Compound & Symmetry & System & Functional & Remark & Surface energy [J/m2] \\
\hline
Ti5Ge & Cmmm & (100) surface, 3.9 Å film & hybrid DFT (HSE06) & doubtful: it includes the strain energy of another functional's geometry & 1.8 \\